First-principles data

At the r²SCAN level, a neutral As vacancy (V_{As}) (site 2 of 4) in Al₂As₄BGa in #6 (32-atom cell, from the pure elements) shows an E_f of 3.68 eV.
According to GGA-PBE, neutral Al on the Ga site (Al_{Ga}) in AlGaIn₂Sb₄ in #6 (32-atom cell, from the pure elements) (remark: doubtful) has an E_f of -0.02 eV.
At the GGA-PBEsol level, a neutral S vacancy (V_{S}) (next to 3 Cd and 1 Zn) in Cd₃S₂Se₂Zn in #160 (32-atom cell, from the pure elements) shows an E_f of 3.05 eV.
According to MACE-MPA-0+D3(BJ) (machine-learned potential), a neutral As interstitial in InGaAs2 in P-4m2 (24-atom cell, from the pure elements) has an E_f of 2.21 eV.
At the MACE-MPA-0 (machine-learned potential) level, a neutral Ta-on-Li antisite in ferroelectric LiTaO3 in R3c (40-atom cell, from the pure elements) shows an E_f of 3.78 eV.
At the GGA-PBEsol level, a neutral Ti vacancy (V_{Ti}) (site 2 of 4) in GeSiTi₂ in #11 (32-atom cell, from the pure elements) shows an E_f of 3.24 eV.
At the SevenNet-l3i5 (machine-learned potential) level, a neutral Al vacancy (8-fold site) in Co4NiAl5 in P4/m (30-atom cell, from the pure elements) shows an E_f of 3.10 eV.
According to GGA-PBEsol, neutral Al on the Sb site (Al_{Sb}) (next to 4 Al) in Al₃Ga₂Sb₅ in #44 (30-atom cell, from the pure elements) (remark: doubtful) has an E_f of 2.30 eV.
At the SevenNet-l3i5 (machine-learned potential) level, a neutral O vacancy (V_{O}) (next to 2 Sc and 1 Ta) in scandium tantalate (ScTaO₄) in #65 (24-atom cell, from the pure elements) shows an E_f of 6.38 eV.
At the DFT-LDA level, neutral Sb on the Be site (Sb_{Be}) in BeNaSb in #194 (under -1.6% of biaxial strain in the (0001) plane, 24-atom cell, from the pure elements) (remark: doubtful: it includes the strain energy of another functional's geometry) shows an E_f of 1.37 eV.
At the SevenNet-0 (machine-learned potential) level, a neutral O interstitial in RuAl2 in Fddd (24-atom cell, Ru-rich) (remark: doubtful) shows an E_f of -1.57 eV.
At the GGA-PBEsol level, a neutral Si vacancy (V_{Si}) in orthorhombic tridymite (silica) in #20 (36-atom cell, Si-rich) (remark: doubtful) shows an E_f of 14.81 eV.
According to PET-OMat-S+D3(BJ) (machine-learned potential), a neutral Ga interstitial in Ga2AlP2As in P3m1 (24-atom cell, from the pure elements) has an E_f of 2.93 eV.
According to MACE-MPA-0 (machine-learned potential), a neutral Zn vacancy (V_{Zn}) in MgO₄SiZn in #74 (28-atom cell, from the pure elements) has an E_f of 4.16 eV.
At the GGA-PBE level, a neutral O vacancy (V_{O}) (site 2 of 6) in Cd₂O₈SSe in #6 (24-atom cell, from the pure elements) shows an E_f of 0.92 eV.
At the PET-OMat-S (machine-learned potential) level, a neutral Al-on-Pt antisite in Pt2Al3 in P-3m1 (30-atom cell, Al-rich) shows an E_f of 0.28 eV.
According to MACE-MPA-0 (machine-learned potential), a neutral Cu vacancy (V_{Cu}) (site 2 of 4) in Cu₇InO₄ in #10 (24-atom cell, from the pure elements) has an E_f of -0.28 eV.
At the vdW-DF level, a neutral Se vacancy (V_{Se}) (site 2 of 3) in MoSSe₃W in #156 (24-atom cell, from the pure elements) (remark: doubtful: it includes the strain energy of another functional's geometry) shows an E_f of 1.95 eV.
At the GGA-PBEsol level, neutral Sn on the Hf site (Sn_{Hf}) in HfO₄Sn in #65 (24-atom cell, from the pure elements) shows an E_f of 5.58 eV.
At the GGA-PBEsol level, a neutral Mo vacancy in VMoN2 in P-3m1 (36-atom cell, from the pure elements) shows an E_f of 1.85 eV.
At the DFT-LDA level, a neutral Al vacancy (V_{Al}) in AlGaInSb₃ in #156 (24-atom cell, from the pure elements) (remark: doubtful: it includes the strain energy of another functional's geometry) shows an E_f of 2.37 eV.
At the GGA-PBEsol level, neutral Nb on the W site (Nb_{W}) in C₄Nb₃W in #221 (32-atom cell, from the pure elements) shows an E_f of -1.73 eV.
According to DFT-LDA, a neutral Ga vacancy (site 1 of 3) in Ga3Al3N5P in P3m1 (36-atom cell, from the pure elements) has an E_f of 4.30 eV.
At the PET-OMat-S (machine-learned potential) level, a neutral Cs interstitial in cubic CsHgCl3 in Pm-3m (40-atom cell, from the pure elements) shows an E_f of -1.71 eV.